Calculated properties

Crystal, Symmetry, Case, Functional, Result
RuMo3Si8 (ruthenium molybdenum silicide), "Cmmm, #65", -, DFT (PBE), mean density of states in a window of roughly ±0.4 eV centred on E_F 0.338 states/eV per atom
TaNbSb2 (tantalum niobium antimonide), "Imm2, #44", "(100) slab, 7.4 Å slab", DFT (PBEsol), work function Φ 4.4 eV